First-principles data

## Li3CsTe2 (space group P4/nmm, #129)
r2SCAN results
net magnetization: 0.00 μ_B/atom

## MnLi2N2H2 (space group Ibam, #72)
r2SCAN+rVV10 results
net magnetization: 0.00 μ_B/atom

## TlOCl (space group Pmmn, #59)
vdW-DF3-opt2 results
net magnetization: 0.00 μ_B/atom

## Cr3Co2LuS8 (space group R-3m, #166)
r2SCAN results
net magnetization: 0.21 μ_B/atom

## Mg2Sc6H11 (space group P3m1, #156)
r2SCAN results
net magnetization: 0.00 μ_B/atom

## CuYBaTe3 (space group Cmcm, #63)
HSE06 results
net magnetization: 0.00 μ_B/atom

## GaHgBa (space group P6_3/mmc, #194)
r2SCAN+rVV10 results
net magnetization: 0.22 μ_B/atom

## Y2B3C2 (space group Cmmm)
PBE results
net magnetization: 0.00 μ_B/atom

## Sm3CBi (space group Cmcm, #63)
r2SCAN results
remark: 4f moments left out
net magnetization: 0.24 μ_B/atom

## PtPaGe (space group Imm2, #44)
r2SCAN results
net magnetization: 0.00 μ_B/atom

## AgSiF6 (space group P2_1, #4)
r2SCAN results
net magnetization: 0.00 μ_B/atom

## Li2Pd2O5 (space group P21/m)
r2SCAN results
net magnetization: 0.00 μ_B/atom

## ZrNb2H4 (space group I41/a)
r2SCAN results
net magnetization: 0.00 μ_B/atom

## Y3CI3 (space group C2/m)
r2SCAN results
net magnetization: 0.13 μ_B/atom

## Be3Ni6W2 (space group I4/mmm, #139)
r2SCAN results
net magnetization: 0.00 μ_B/atom

## ZnMn4O5 (space group P3m1)
r2SCAN+U results
net magnetization: 0.00 μ_B/atom

## AgCs3Cl4 (space group P-4m2, #115)
r2SCAN+rVV10 results
net magnetization: 0.00 μ_B/atom

## Gd7O3N5 (space group Cm, #8)
PBE results
net magnetization: 0.47 μ_B/atom

## BiCl2F (space group Pnma, #62)
r2SCAN+D4 results
net magnetization: 0.00 μ_B/atom

## RuLuO4 (space group Cm, #8)
r2SCAN results
net magnetization: 0.00 μ_B/atom

## NbI2Br2 (space group C2/m)
r2SCAN+rVV10 results
net magnetization: 0.00 μ_B/atom

## BiHgOS (space group C2/m)
r2SCAN+rVV10 results
net magnetization: 0.00 μ_B/atom

## MoVKF6 (space group Cm, #8)
r2SCAN+U results
net magnetization: 0.00 μ_B/atom

## AlMnOs2 (space group Fm-3m, #225)
r2SCAN results
net magnetization: 0.00 μ_B/atom

## Ca2GdF7 (space group Immm)
r2SCAN results
remark: the magnetic order is undecided
net magnetization: 0.70 μ_B/atom

## Ta3HgTe6 (space group P-3m1, #164)
r2SCAN+rVV10 results
net magnetization: 0.00 μ_B/atom

## TiOI2 (space group Imm2)
HSE06+D3 results
net magnetization: 0.00 μ_B/atom

## Cd4PtMg (space group F-43m, #216)
r2SCAN results
net magnetization: 0.00 μ_B/atom

## Sn2Zn2SbP3 (space group R3m, #160)
r2SCAN results
net magnetization: 0.00 μ_B/atom

## Sn2Ni2La (space group P4/nmm, #129)
r2SCAN results
net magnetization: 0.00 μ_B/atom

## RuSr2H4 (space group I4/mmm, #139)
r2SCAN results
net magnetization: 0.00 μ_B/atom

## Ta2CN (space group P6_3/mmc, #194)
r2SCAN results
net magnetization: 0.00 μ_B/atom